r2SCAN meta-GGA run on Fe4RhNi3 (Pmma), Pd substituting for Rh, 1 in 4 (remark: doubtful: the cells may differ in a second way, such as a distortion that only some of them made, so their differences needn't come from the stated change) finished: density of states within about 0.4 eV of the Fermi level = 0.717 states/eV per atom, spin polarisation near the Fermi level = -59.87 %, net spin moment of the cell = 58.25 μB, largest spin moment on one atom = 3.104 μB
r2SCAN meta-GGA run on Pt2Pd5Al (Pbam), neutral Al vacancy, 32-atom cell finished: density of states within about 0.4 eV of the Fermi level = 1.070 states/eV per atom
HSE06 hybrid DFT run on TaIrRh (10-10) (P6₃/mmc, No. 194), 7.6 Å thin film finished: density of states within about 0.2 eV of the Fermi level = 0.395 states/eV per atom
r2SCAN meta-GGA run on TiIr₄Zn₂Ga (P4/mmm, No. 123) finished: lattice constant a = 4.261 Å, lattice constant c = 6.089 Å
HISS run on ZrAg₂In (110) (Fm-3m, No. 225), 4.7 Å thin film finished: work function = 3.93 eV
AM05 run on Ni3C (R-3c), Si substituting for C, 1 in 8 (remark: doubtful: it includes the strain energy of another functional's geometry) finished: substitution energy = 0.77 eV
HSE06 hybrid DFT run on RhNiP (10-10) (P-62m, No. 189), 20.4 Å thin film finished: theoretical band gap = 0.00 eV
DFT (PBEsol) run on MgZn3Mo4O16 (C2) (remark: doubtful: two programs disagree under PBEsol) finished: hole mass (harmonic mean over directions) = 2.175 m_e
DFT (PBEsol) run on Fe3Si (P63/mmc), (0001) surface, 8.1 Å film finished: work function = 5.02 eV
PET-OMat-S (machine-learned potential) run on V₂NAs (P6₃/mmc, No. 194) finished: shear modulus (Hill average) = 77.59 GPa, Young's modulus (Hill average) = 206.5 GPa, elastic constant C11 = 267.2 GPa, elastic constant C12 = 153.5 GPa, elastic constant C13 = 174.3 GPa, elastic constant C33 = 301.5 GPa
HISS run on copper germanium telluride (Cm, No. 8), Pd-on-Cu substitution (Pd_Cu), 1 of 10 replaced finished: density of states within about 0.4 eV of the Fermi level = 0.170 states/eV per atom
r2SCAN+rVV10 run on TiNb₂WAl₁₂ (Cmm2, No. 35), neutral Nb-site vacancy (V_Nb) (site 2 of 2), 48-atom supercell finished: density of states within about 0.4 eV of the Fermi level = 0.222 states/eV per atom
r2SCAN meta-GGA run on K₂TiSnO₆ (P4mm, No. 99), In-on-Sn substitution (In_Sn), 1 of 4 replaced (remark: doubtful) finished: density of states within about 0.4 eV of the Fermi level = 0.357 states/eV per atom, net spin moment of the cell = 9 μB, largest spin moment on one atom = 0.577 μB
HSE06 hybrid DFT run on Ca₂Bi₂O₇ (Imma, No. 74) finished: volume = 14.1 Å³ per atom
HSE06 hybrid DFT run on Pd₅Zn₄Al (110) (P4/mmm, No. 123), 8.8 Å thin film (remark: doubtful: it includes the strain energy of another functional's geometry) finished: surface energy = 1.21 J/m²
DFT (PBEsol) run on NiSn (11-20) (P6₃/mmc, No. 194), 13.7 Å thin film finished: work function = 4.58 eV